gas-phase reaction WCl5(OiPr) → WCl5 + OiPr by PBE0-D3(BJ) -> W-L bond length in the reactant (L = leaving ligand, bound through O) 1.801 angstrom, sum of Wiberg-Mayer bond orders to the leaving ligand 1.18, relaxed force constant (1/compliance constant) of the scissile bond 503 N/m, atoms-in-molecules (AIM) charge on the leaving ligand in the reactant -0.31 e, electronic dissociation energy with fragments kept at their geometries in the reactant 408 kJ mol⁻¹
gas-phase reaction WO(OH)4 → WO(OH)3 + OH by PBE0-D3(BJ) -> W-L bond length in the reactant (L = leaving ligand, bound through O) 1.927 angstrom, sum of Wiberg-Mayer bond orders to the leaving ligand 0.81, relaxed force constant (1/compliance constant) of the scissile bond 298 N/m, atoms-in-molecules (AIM) charge on the leaving ligand in the reactant -0.59 e, electronic dissociation energy with fragments kept at their geometries in the reactant 466 kJ mol⁻¹
gas-phase reaction WCl2(OiPr)4 → WCl2(OiPr)3 + OiPr by PBE0-D3(BJ) -> W-L bond length in the reactant (L = leaving ligand, bound through O) 1.848 angstrom, sum of Wiberg-Mayer bond orders to the leaving ligand 1.01, relaxed force constant (1/compliance constant) of the scissile bond 412 N/m, atoms-in-molecules (AIM) charge on the leaving ligand in the reactant -0.46 e, electronic dissociation energy with fragments kept at their geometries in the reactant 445 kJ mol⁻¹
gas-phase reaction W(NtBu)2(OMe)2 → W(NtBu)2(OMe) + OMe by PBE0-D3(BJ) -> W-L bond length in the reactant (L = leaving ligand, bound through O) 1.887 angstrom, sum of Wiberg-Mayer bond orders to the leaving ligand 0.83, relaxed force constant (1/compliance constant) of the scissile bond 400 N/m, atoms-in-molecules (AIM) charge on the leaving ligand in the reactant -0.58 e, electronic dissociation energy with fragments kept at their geometries in the reactant 445 kJ mol⁻¹